Calculated properties

Crystal  Case  Functional  Remark  Result
the reaction Ti(NH2)* → Ti* + NH2* on N/Ti-terminated TiN(100)  -  RPBE//rev-vdW-DF2  this method puts whole depositions too far uphill  reaction energy relative to isolated adsorbed species, without coadsorbate interactions 1.36 eV
Ru(0001) surface with a 1/4 ML p(2×2) oxygen adlayer in hcp hollow sites  F atom (bonded to 3 Ru of the surface) of reacted NF3 (split into FN (on Ru) and 2 × F (on Ru)), adsorbed at a surface density of 0.99 × 10¹⁴ per cm²  RPBE ΔSCF on r2SCAN+rVV10 geometries  its lab check passed, but had no case like this; other products may be lower  F 1s binding energy (referenced to the Fermi level, calibrated to one measured line) 683.05 eV